Computed values

We ran PBEsol on the Al2Co(11-20) surface (No. 164) (t_film = 6.9 Å) and found that its surface energy per unit area is 1.77 J/m2.

When AsLi6O8P (No. 6) is calculated with PBE, the heat of formation is -2.19 eV/atom.

When the Pt4Ru(001) surface (No. 71) (t_film = 6.9 Å) is calculated with PET-OMat-S (machine-learned potential), the surface energy per unit area is 1.83 J/m2.

We ran PBEsol on the (100) surface of CuMnAs (P4/nmm) (5.3 Å film) (remark: not the ground state) and found that its magnetic moment is 1.16 μB/atom.

When a neutral Te vacancy (site 8 of 9) in a sheet of Bi2Sb4Te9 (30-atom cell, from the pure elements) is calculated with SevenNet-0 (machine-learned potential), the energy of formation is 0.74 eV.

When the ordered LiTa0.5Nb0.5O3(11-20) surface (No. 148) (t_film = 10.3 Å) is calculated with r²SCAN, the EA is 3.63 eV.

When GaIn3N7Sc3 (No. 8) is calculated with PBEsol, the cell parameter a is 5.542 Å, the length of lattice vector b is 3.200 Å and the lattice parameter c is 18.30 Å.

When a neutral missing Cl atom (v_Cl) in Ba2ClCuO2 (No. 166) (24-atom simulation cell) is calculated with r²SCAN, the net spin magnetization integrated over the cell is 0.998 μB and the highest spin moment of any atom is 0.013 μB.

We ran rev-vdW-DF2 on omega-phase Ti and found that its DOS within ~0.4 eV of EF is 1.068 states/eV per atom.

When the anatase-type O2Zr(100) surface (No. 141) (t_film = 6.0 Å) is calculated with AM05 (remark: doubtful: it includes the strain energy of another functional's geometry), the surface energy per unit area is 0.95 J/m2. As measured, O2Zr (monoclinic, P21/c) has a mean surface energy of 3.4 J/m² (surface enthalpy, anhydrous surface, averaged over facets, calorimetry on nanoparticles).

When Ag6GaSn (No. 187) is calculated with r2SCAN+rVV10, the heat of formation is 0.02 eV/atom.

We ran RPBE on Al3Ag (Pm-3m) and found that its DOS within ~0.2 eV of EF is 0.345 states/eV per atom and its mean carrier speed at the Fermi energy is 13.07 10⁵ m/s.

We ran PBEsol on the antifluorite Cl6K2Pt(110) surface (t_film = 3.4 Å) and found that its surface energy per unit area is 0.13 J/m2.

We ran PBEsol on the alpha-ClCs(110) surface (No. 221) (t_film = 8.6 Å) and found that its ionization energy is 5.43 eV. Experimentally, ClCs (Pm-3m) has an ionisation energy of 7.71 eV (photoelectric threshold).

When substitutional Al on the Ge site (Al_Ge) (site 5 of 15) in ordered Sn0.0625Ge0.9375 (No. 156) (1/45 substitution) is calculated with GFN1-xTB (tight binding), the computed highest occupied to lowest unoccupied eigenvalue gap is 0.000 eV.

We ran MACE-MPA-0 (machine-learned potential) on In3PbPd12 (No. 229) and found that its shear modulus (VRH average) is 43.77 GPa, its Young's modulus (Voigt–Reuss–Hill average) is 117.4 GPa, its Γ-point frequency of the computational cell's topmost phonon branch is 169.4 cm⁻¹, its ΔE_mix vs. Pm-3m Pd3In and Pm-3m Pd3Pb is -3.029 meV per atom, its isotropic Poisson ratio (VRH) is 0.341 and its longitudinal wave speed cL in a polycrystal is 4.036 km s⁻¹.